Computed values

1. P–Mn pair (neutral atoms, isolated), lowest electronic state found, spin-unrestricted: scalar-relativistic r2SCAN expectation value of the S² operator with the atoms 0.5 Å apart 2.01, expectation value of the S² operator with the atoms 0.6 Å apart 2.01, expectation value of the S² operator with the atoms 0.7 Å apart 2.01, expectation value of the S² operator with the atoms 0.8 Å apart 2.01, expectation value of the S² operator with the atoms 0.9 Å apart 0.00, expectation value of the S² operator with the atoms 1 Å apart 0.00
2. chain-C6 adsorbed on Si-terminated MnP-type RhSi(011) (axes b < a < c), chain-C6: a chain of bare carbon atoms: rev-vdW-DF2 shortest C-Si distance (adsorbate C, surface Si) 1.79 Å, shortest C-Rh distance (adsorbate C, surface Rh) 2.08 Å, length of the longest C-C bond within the adsorbed species 1.43 Å
3. LaRh in Cmcm, r2SCAN structure, axes a < c < b: r2SCAN + SOC ballistic-limit conductance per cross-sectional area, current crossing the (111) plane 0.264 ×10¹⁵ S/m²
4. atomic O adsorbed on bare bixbyite Y2O3(111), coverage 0.52 per nm²: RPBE-D3//r2SCAN+rVV10 (remark: not checked against measurements) E$_{ads}$ (negative for stable adsorption) -2.77 eV, adsorption energy E$_{ads}$, with ½ E(O$_2$) as the adsorbate reference 0.12 eV
5. HfO$_2$ (polar orthorhombic Pca2₁) doped with Nd on 12.5% of the cation sublattice and charge-balanced by vacancies on 3.12% of O sites, stress-free, one quasi-random Hf28Nd4O62 cell: r2SCAN+rVV10 (remark: the polar phase is strongly distorted) mass density 9.956 g/cm3, effective polar phonon frequency 275 cm⁻¹
6. regular Si-O bond near the interface of Al2O3 on Si(001), 0.0 Å into the Si from interface 1, the upper (001) face of Si against Al2O3, total charge 0, reaction: Si-O + H2 → Si-H + H-O: r2SCAN+rVV10 (remark: one path at one site in one model; not checked against measurements) energy barrier from the initial state to the transition state 2.38 eV, reverse barrier 0.52 eV, energy of reaction (final minus initial state) 1.85 eV
7. tetragonal PbTiO$_3$(001) thin film (space group P4mm) with copper (001) top and bottom electrodes shorted together, 17 cation planes thick, ending in PbO, fcc Cu strained to fit the film, abrupt single-domain model: RPBE on r2SCAN+rVV10 geometries (remark: the same calculation in HSE06 missed its lab check; the electrode is strained by up to 8.7%; a band edge is near the Fermi level in r2SCAN+rVV10, so carriers may spill into the film) electron barrier Φ$_e$ at the interface with negative bound polarization charge 1.19 eV, φ$_{Bn}$ at the interface where P points from the film into the electrode 0.14 eV, E$_F$ − E$_V$ at the interface that the polarisation points away from 0.55 eV, hole SBH at the interface on the head side of the polarization vector 1.60 eV
8. amorphous TiO2 with 4.1 OH per nm², reaction Si(nPr)(OMe)3 → Si(nPr)(OMe)2* + OMe* (Si(nPr)(OMe)3 = trimethoxy(propyl)silane), 1.46 nm² cell, gas at 10 Pa: transition-state theory on HSE06-D3(BJ)//r2SCAN+rVV10 (remark: r2SCAN+rVV10 missed its lab check on sticking probabilities; one patch of a glass that a learned potential made; the product can fall back, so it assumes a further step that takes 1 s) log10 of the net turnover frequency in s⁻¹ at 150 °C, neglecting competing reactions 0.7, log10 of the net turnover frequency in s⁻¹ at 250 °C, neglecting competing reactions -2.3, log10 of the net turnover frequency in s⁻¹ at 350 °C, neglecting competing reactions -4.6, log10 of the net turnover frequency in s⁻¹ at 450 °C, neglecting competing reactions -6.3
9. alpha-quartz SiO2 in P3221, P on O's site, net spin 0 μB at charge +3 and 1 μB at charge +2: HISS (remark: it has rearranged away from the named sites; one charge is never the lowest (negative U); an unsure charge correction) configuration coordinate displacement ΔQ for the +3/+2 transition 7.02 amu^½ Å, max. atomic displacement, +3/+2 0.91 Å
10. amorphous indium gallium zinc oxide with an atomic ratio of In:Ga:Zn = 4:2:3, O atom (bonded to 2 In and 2 Zn; 3.34 Å from the defect) at an O vacancy holding one H (charge -1; as H on metal; the missing O was bonded to 2 In and 2 Ga; nearest metals In at 1.5 Å, Zn at 1.7 Å, In at 2.3 Å, Ga at 2.8 Å and Ga at 3.7 Å): r2SCAN meta-GGA (remark: such values missed their lab check; a learned potential made the glass; metals trap two of the electrons, and in HSE06 such forms are almost never as stable as charge +1) ¹⁷O C_Q -1.66 MHz, η (EFG) 0.76
11. single Cl-for-O substitution in an amorphous oxide with cation composition In:Ga:Zn = 1:2:1, at an O site originally bonded to Zn at 1.93 Å, Zn at 1.94 Å, Zn at 2.01 Å, Ga at 2.02 Å: HSE06 (relaxed in HSE06) (remark: a learned potential made the glass; not checked against measurements; one site in one model) (1+/1-) transition level below the conduction band -1.11 eV
12. α-Al2O3 in R-3c, Ir on Al's site, net spin 2 μB at charge -2 and 1 μB at charge -3: HSE06 hybrid DFT (remark: one charge is never the lowest (negative U); the spin is unsure; such values missed their lab check) energy released on relaxing charge state -2 from the equilibrium geometry of charge state -3 to its own 2.50 eV
13. Mo(110) with 0.9 I/nm² on the terrace, etch step *MoI2 + *I → MoI3(g) (the Mo is an adatom, and takes I from the terrace), 1.12 nm² cell: rev-vdW-DF2//r2SCAN+rVV10 (remark: not checked against measurements; the open-shell product is less sure) energy change of reaction through to fully separated products 7.49 eV, ΔE$_{des}$ of the gaseous product 7.19 eV
14. interstitial H at the coincidence interface of B20 CoSi(001) with O-terminated α-quartz SiO2(0001), one solute atom per 1.54 nm², matched at 8:7 surface cells, rotated by 0°, SiO2 strained by 2.9% and 1.8%: r2SCAN meta-GGA (remark: not checked against measurements; an idealized interface, with no sites tried inside the SiO2; the partner has distorted; the host has moments that may be an artifact; the interface was relaxed in a higher electronic state; the conductor would break within itself first; the fracture surfaces are metastable; the bare oxygen-rich face may have a lower form) interstitial-solute segregation energy to the CoSi fracture surface from bulk CoSi (negative for favorable segregation) -1.30 eV
15. aqueous [Sn(C$_5$H$_7$O$_2$)(OH)$_3$(H$_2$O)] complex, octahedral, singlet, ligand bound by 2 carbonyl O; ligand, in any protonation state: acetylacetonate: ωB97M-V/SMD//B3LYP-D4 with 12 explicit outer waters total outer-water charge (IAO) -0.04 e
16. amorphous InGaZnO$_4$ with 6.9 OH groups/nm², F atom (bonded to W; accepting an H bond from O; one of 4 alike) of intact adsorbed WF6, coverage 0.86 per nm²: PBEsol ΔSCF on r2SCAN+rVV10 geometries (remark: not checked against measurements; one small patch, and a learned potential made the glass; the surface is metastable, as it has a lower form; a bond of the surface opens) F 1s BE shift (reference: F attached to W in WF$_6$ vapor) -3.55 eV
17. zirconium orthosilicate (ZrSiO$_4$) in I4$_1$/amd, no. 141, H$_{i}$, charge -1, atom: Si with 1 H at 1.61 Å and 4 O at 1.66 to 1.71 Å, 1.6 Å from the defect: r2SCAN meta-GGA Si Bader charge q (ground state) 3.15 e, Δq$_{Bader}$(Si) relative to the pristine bulk -0.04 e
18. gas-phase ion-pair formation e⁻ + AuMe(CO) → AuMe⁻ + CO⁺ + e⁻: PBE0-D3(BJ)//ωB97X-D3(BJ) (remark: not checked against measurements) thermodynamic threshold (T = 0 K) 14.95 eV
19. rutile stannic oxide in P4$_2$/mnm, no. 136, V$_{Sn}$, charge -1, spin 1/2, about C1 symmetry, nucleus: Sn with 6 O at 2.04 to 2.09 Å, 4.13 Å from the atom with the most spin: HSE06 hybrid DFT (remark: the state is in doubt) net spin within the atom's Voronoi cell 0.000 electrons, d-projected spin magnetization within the atom's PAW sphere 0.001 electrons
20. Mg-doped m-HfO$_2$ (P21/c), 3.12 cat% Mg, with 1.56% compensating O vacancies, clamped to the polar phase's (111) plane at +2% biaxial strain, in its own lowest orientation, one quasi-random Hf31MgO63 cell: DFT (PBEsol) (remark: not checked against measurements) energy referenced to the polar Pca21 film -20.0 meV per formula unit
21. Σ81 (778)[1-10] symmetric tilt grain boundary in bcc W: r2SCAN meta-GGA shortest tungsten-tungsten distance 2.42 Å
22. perovskite SrTiO3 with 1 Al for Ti and 1 interstitial H in 4 formula units, lowest arrangement found, stress-free, space group P1, pseudocubic axes a ≤ b ≤ c, single domain at 0 K and fixed strain: DFT-LDA (remark: the same calculation in r2SCAN+rVV10 missed its lab check; the cell is polar, so this may be a frozen ferroelectric's response; omits the quantum motion that keeps real SrTiO3 non-polar) smallest principal component of the static permittivity tensor 43.3, intermediate principal static dielectric constant 70.6, static dielectric constant κ along the highest-permittivity principal axis 186
23. OC(O)C(O)CC(O)O* dissociation into CC(O)C(O)O* and CO$_2$* on Cu(111): optB88-vdW//rev-vdW-DF2 (remark: the same calculation in rev-vdW-DF2 missed its lab check) forward activation barrier from the adsorbed reactant 0.69 eV
24. CH$_3$N(ads) → CH$_3$(ads) + N(ads) on TiSi(210) (Si termination, b < c < a setting): rev-vdW-DF2 transition-state C–N bond length for the bond being broken 2.15 Å, magnitude of the imaginary frequency at the transition state in the rigid-slab approximation 425 cm⁻¹, total net Bader charge of the adsorbed species in the TS geometry -1.63 e, ΔZPE‡ (forward) -0.12 eV
25. *Si$_3$H$_8$ → *SiH$_3$SiH$_2$ + *SiH$_3$ on the Si-terminated (110) facet of Mo$_3$Si: harmonic transition-state theory on rev-vdW-DF2 (remark: this method missed its lab check on barriers; an earlier saddle may be higher; it probably has a faster way to split) log10 of the forward rate coefficient in s⁻¹ at 200 °C 7.8, log10 of the forward rate coefficient in s⁻¹ at 300 °C 8.7, log10 of the forward rate coefficient in s⁻¹ at 400 °C 9.4, log10 γ at 300 °C, γ = reaction probability per gas-surface collision 0.0
26. hydroxylated MgO(111), with 13.1 bridging OH per nm², band of the O-H stretch of OH bonded to three Mg (6 modes per cell) at the reacting site before the step O-H* + HfCl4 → O-HfCl3* + HCl, 0.9 nm² cell: DFT (PBEsol) (remark: such values missed their lab check in r2SCAN+rVV10) intensity-weighted harmonic frequency ΣI_iω_i/ΣI_i 3822 cm⁻¹
27. CH$_2$C(CH)OH* dissociation to CH$_2$C(CH)O* + H* at the (10-15) surface of ruthenium: r2SCAN+rVV10//rev-vdW-DF2 (remark: not checked against measurements) reaction energy at infinite separation of the adsorbed species -0.93 eV
28. HfO2 in Pca21, Ti on Hf's site, net spin 1 μB at charge -1 and 2 μB at charge -2: HISS (remark: such values missed their lab check) vertical PL energy, conduction band electron captured by the defect at q = -1 0.17 eV, vertical photoionization energy for electron emission from charge state -2 2.29 eV, E$_{em}$^vert (h⁺ capture, initial q = -2) 4.68 eV, vertical photoionisation energy for hole release from charge state -1 6.80 eV
29. N vacancy near the interface of Si$_3$N$_4$ on the polar faces of GaN, 1.5 Å into the amorphous Si3N4 from interface 1, the Ga face, (0001), of GaN against Si3N4, at a site bonded to 1 Ga + 2 Si: TASK (remark: one site in one model; shallow levels aren't counted; the defect moves or rebonds away from this site) charge state with minimum formation energy at the GaN VBM 1 e, thermodynamically stable charge state at E$_F$ = E$_{CBM}$ in GaN -1 e
30. the Σ41 (443)[1-10] symmetric tilt grain boundary in CsCl-type RuAl: RPBE (remark: not checked against measurements) grain boundary energy per unit area 1.340 J m-2
31. hexagonal NdAlO$_3$ with 4H stacking, stress-free, space group P31c: HSE06 on r2SCAN+rVV10 geometries (remark: not checked against measurements; the 4H hexagonal cell's phonons weren't tested; 4f levels left out) theoretical E$_g$ 5.68 eV
32. gaseous SnEtCl, name: chloro(ethyl)tin: CCSD(T)//ωB97X-D3(BJ) (remark: not checked against measurements) ionization energy without geometry relaxation 8.56 eV, first adiabatic ionization energy 8.20 eV, vertical first electron affinity 1.08 eV, adiabatic electron affinity (AEA) 1.25 eV, first VDE of the corresponding monoanion 1.33 eV